Computed values

Q: What does DD-RSH-CAM give for interstitial Cr in ZrO2 (space group P42/nmc)?
A: The distance from the Cr atom to its nearest neighbour, O (charge +5) is 1.78 Å, the distance from the Cr atom to its nearest neighbour, O (charge +4) is 1.90 Å, the distance from the Cr atom to its nearest neighbour, O (charge +3) is 1.93 Å, the distance from the Cr atom to its nearest neighbour, O (charge +2) is 1.94 Å, the distance from the Cr atom to its nearest neighbour, O (charge +1) is 2.03 Å and the distance from the Cr atom to its nearest neighbour, O (charge 0) is 2.09 Å.

Q: What does DD-RSH-CAM give for a chromium substitutional on zirconium (Cr$_{Zr}$) in ordered PbZr$_{0.5}$Ti$_{0.5}$O$_3$ (space group R3m, No. 160)?
A: The distance from the Cr atom to its nearest neighbour, O (charge +2) is 1.60 Å, the displacement of the Cr atom from the lattice site (charge +2) is 0.44 Å, the distance from the Cr atom to its nearest neighbour, O (charge +1) is 1.58 Å, the displacement of the Cr atom from the lattice site (charge +1) is 0.28 Å, the distance from the Cr atom to its nearest neighbour, O (charge 0) is 1.74 Å and the displacement of the Cr atom from the lattice site (charge 0) is 0.13 Å.